{"compound": "Tl₂CuNiF₆", "space_group": "P4/mmm, #123", "system": "neutral F monovacancy (next to 1 Cu and 1 Ni), 30-atom simulation cell", "method": "r2SCAN", "remark": "not the ground state", "density of states N(E) averaged over approximately EF ± 0.4 eV [states/eV per atom]": 0.120, "DOS spin polarization near EF [%]": -97.05, "cell spin magnetic moment [Bohr magnetons]": 8, "highest spin magnetic moment among all atomic sites [Bohr magnetons]": 1.757}
{"compound": "bcc vanadium metal", "system": "Co on a lattice site, dopant: Co, 12.5%", "method": "vdW-DF3-opt1", "density of states N(E) averaged over approximately EF ± 0.4 eV [states/eV per atom]": 1.341}
{"compound": "Ta2MoAlN2", "space_group": "P4/nmm", "method": "PBEsol", "density of states N(E) averaged over approximately EF ± 0.4 eV [states/eV per atom]": 0.317}
{"compound": "Mg6LaSc", "space_group": "P4/mmm", "method": "vdW-DF-cx", "density of states N(E) averaged over approximately EF ± 0.4 eV [states/eV per atom]": 0.557}
{"compound": "Ni₆Sn₇Bi", "space_group": "Pm, #6", "method": "PBEsol", "density of states N(E) averaged over approximately EF ± 0.4 eV [states/eV per atom]": 0.442}
{"compound": "TiIrGe", "space_group": "P-62m, #189", "method": "MS-PBEl", "density of states N(E) averaged over approximately EF ± 0.4 eV [states/eV per atom]": 0.651}
{"compound": "Nb2Mn3Pt", "space_group": "R-3m", "system": "Zn substituting for Pt, 1 in 4", "method": "r2SCAN", "density of states N(E) averaged over approximately EF ± 0.4 eV [states/eV per atom]": 1.006}
{"compound": "BaCrNiAs₂", "space_group": "I-4m2, #119", "system": "neutral Ba monovacancy, 25-atom simulation cell", "method": "TASK", "remark": "doubtful", "density of states N(E) averaged over approximately EF ± 0.4 eV [states/eV per atom]": 0.321, "DOS spin polarization near EF [%]": 80.18, "cell spin magnetic moment [Bohr magnetons]": 7.998, "highest spin magnetic moment among all atomic sites [Bohr magnetons]": 3.100}
{"compound": "Sr₄MgZn₃", "space_group": "Pmm2, #25", "system": "Ca replacing Sr (next to 7 Zn), site fraction 1/16", "method": "PBEsol", "density of states N(E) averaged over approximately EF ± 0.4 eV [states/eV per atom]": 0.907}
{"compound": "Ba6PtAu2Zn", "space_group": "R3", "method": "vdW-DF2", "density of states N(E) averaged over approximately EF ± 0.4 eV [states/eV per atom]": 0.806}
{"compound": "Hf₂Ta₅C₇", "space_group": "R-3m, #166", "system": "B replacing C (site 4 of 4), dopant: B, 14.3%", "method": "r2SCAN-L", "density of states N(E) averaged over approximately EF ± 0.4 eV [states/eV per atom]": 0.277}
{"compound": "Mn₂Zr₂CGe₂", "space_group": "I4/mmm, #139", "system": "neutral Mn monovacancy, 35-atom simulation cell", "method": "r2SCAN", "density of states N(E) averaged over approximately EF ± 0.4 eV [states/eV per atom]": 0.465, "DOS spin polarization near EF [%]": -14.14, "cell spin magnetic moment [Bohr magnetons]": 29.89, "highest spin magnetic moment among all atomic sites [Bohr magnetons]": 3.151}
{"compound": "Ta₄Nb₂VC₇", "space_group": "R3m, #160", "method": "rev-vdW-DF2", "density of states N(E) averaged over approximately EF ± 0.4 eV [states/eV per atom]": 0.382}
{"compound": "Sr3RuFe2O9", "space_group": "P-3m1", "system": "Ir substituting for Fe, 1 in 6", "method": "r2SCAN+rVV10", "density of states N(E) averaged over approximately EF ± 0.4 eV [states/eV per atom]": 0.200, "DOS spin polarization near EF [%]": 6.38, "cell spin magnetic moment [Bohr magnetons]": 32.36, "highest spin magnetic moment among all atomic sites [Bohr magnetons]": 3.678}
{"compound": "BaRuIn₃", "space_group": "Pm-3m, #221", "system": "neutral In monovacancy, 40-atom simulation cell", "method": "HSE06", "density of states N(E) averaged over approximately EF ± 0.4 eV [states/eV per atom]": 0.517}
{"compound": "Ta₉As₂Te₁₆", "space_group": "P1, #1", "system": "intermediate defect pair", "method": "HSE06+D3(BJ)", "density of states N(E) averaged over approximately EF ± 0.4 eV [states/eV per atom]": 0.277}